[r2SCAN+rVV10 on r2SCAN geometries] Si(111), with one H on each top Si atom, then modified (H replaced by F: 2.6 per nm²), recoil ejection of SiF from the surface, kick along the outward normal to the group SiF as a whole, which has 3 Si-Si bonds to the surface and whose Si lies 1.62 Å below the highest atom, 1.15 nm² cell at 0 K (remark: the same calculation in r2SCAN missed its lab check on differences between elements' cohesive energies): frozen-atom removal energy (to take neutral SiF far away with every atom frozen) = 6.45 eV